dibarium trisilicate(1 0 0) surface (space group P2_1/c), 12.4 Å thick by PBEsol+D3(BJ) => EA 1.5 eV
double perovskite La2NiTiO6(0 1 0) surface, 8.3 Å thick by r2SCAN+rVV10 => EA 3.6 eV
low-cristobalite beryllium fluoride(0 0 1) surface, 8.3 Å thick by r²SCAN => EA 1.9 eV
strontium metatantalate(0 1 0) surface (space group C2/m), 7.7 Å thick by LDA => EA 3.0 eV
NiGeO3(11-20) surface (space group R-3), 4.9 Å thick by r²SCAN => EA 5.4 eV
RaSnF6(11-20) surface (space group R-3), 7.6 Å thick by HISS+SOC => EA 3.0 eV
BeCdSe2(1 0 0) surface (space group Pmn2_1), 5.8 Å thick by GGA-PBEsol => EA 3.9 eV
Sr2ZrSnO6(0 1 0) surface (space group P2_1/c), 8.7 Å thick by r²SCAN => EA 3.1 eV
orthorhombic LuFeO3(1 0 0) surface (space group Pnma), 11.0 Å thick by r2SCAN+rVV10 => EA 4.5 eV
SrZnOTe(1 0 0) surface (space group Cmc2_1), 8.5 Å thick by HSE06 => EA 2.2 eV
RbSb (space group P212121), (001) surface, 6.4 Å film by TM => EA 1.3 eV
Ga3AlP3As (space group Pmm2), (100) surface, 9.7 Å film by SCAN+rVV10 => EA 4.4 eV
In4P2AsSb (space group P3m1), (11-20) surface, 10.7 Å film by HSE06 => EA 3.8 eV
Ca2MnI6, ultrathin sheet by GGA-PBEsol => EA 4.0 eV
Ga3Al2P4Sb(0 1 0) surface (space group Imm2), 7.9 Å thick by HISS => EA 4.0 eV
Cs2CuAuBr6(1 0 0) surface (space group I4/mmm), 15.1 Å thick by r2SCAN+rVV10 => EA 5.0 eV
KAuBr3(1 0 0) surface (space group C2/m), 5.4 Å thick by optB88-vdW => EA 4.9 eV
Pb4SnS5(1 1 0) surface (space group C2/m), 7.8 Å thick by LDA => EA 3.9 eV
ordered Sc2S2.5Se0.5(0 1 0) surface (space group C2/m), 7.4 Å thick by GGA-PBEsol => EA 4.6 eV
HfSn2S2Se4, neutral Se monovacancy (next to 2 Hf and 1 Sn) in a sheet, simulation box of 27 atoms by GGA-PBEsol => EA 5.3 eV
Ba2PN3(0 0 1) surface (space group P-1), 18.8 Å thick by HSE06 => EA 0.9 eV
K2PdS2(1 0 0) surface (space group Pbam), 10.2 Å thick by r²SCAN => EA 3.5 eV
HfSn4SSe9, ultrathin sheet by optB86b-vdW (remark: doubtful) => EA 5.7 eV
CaPb2Br6, neutral Pb monovacancy in a sheet, simulation box of 27 atoms by HSE06 => EA 6.3 eV
LaZnPO(1 0 0) surface (space group P4/nmm), 8.0 Å thick by GGA-PBEsol => EA 2.7 eV
Na2TiNi2S4 (space group C2/m), (010) surface, 3.5 Å film by r²SCAN => EA 4.4 eV
YInSe3 (space group P3m1), sheet, 1 layer by rSCAN (remark: doubtful) => EA 6.4 eV
Sc2PBi(11-20) surface (space group P6_3/mmc), 3.8 Å thick by r²SCAN => EA 4.7 eV
Cs4RuO4(0 0 1) surface (space group I4/m), 5.9 Å thick by r2SCAN+D3(BJ)-ATM (remark: not the ground state) => EA 1.2 eV
FrMnBr3(10-10) surface (space group P6_3/mmc), 19.8 Å thick by HSE06 (remark: not the ground state) => EA 1.9 eV
bismuth(III) sulfide(0001) surface (space group R-3c), 9.3 Å thick by GGA-PBEsol => EA 3.7 eV
RbAgO2(1 0 0) surface (space group C2/c), 9.8 Å thick by r²SCAN => EA 4.7 eV